Ni7Be5 (P-3m1) by DFT-r2SCAN => bulk modulus 203 GPa
KCoGa4 (Pmma) by r2SCAN+rVV10 => bulk modulus 39 GPa
Zn2Al3Sb3Te2 (C2) by r2SCAN+rVV10 => density 4.80 g/cm³, energy above competing phases 28 meV/atom, cohesive energy 3.13 eV/atom
Ti8O2N3 (C2/m) by DFT-r2SCAN => energy of formation -1.80 eV/atom
Ga3AsSe3 (Pmm2) by r2SCAN+rVV10 => net moment 0.00 μB/atom
BaLa15Ni8O32 (P1) by r2SCAN+U => largest atomic moment 1.62 μB, magnetisation 0.05 T, lead of parallel spins over the best other order -29 meV per magnetic atom
NaScSnO4 (Pmc21) by DFT-r2SCAN => bulk modulus 128 GPa
K3SbSe3 (P2_13) by r2SCAN+rVV10 => energy of formation -1.13 eV/atom